Q: What does r²SCAN+rVV10 give for GaEt3 adsorbed on bare In0.5Ga0.5As(110) (molecular adsorption, coverage 0.69 nm⁻²) (remark: the alloy is an ordered stand-in)?
A: The shortest bond from adsorbate Ga to surface As is 2.60 Å and the largest change in Ga-C bond length on adsorption is 0.077 Å.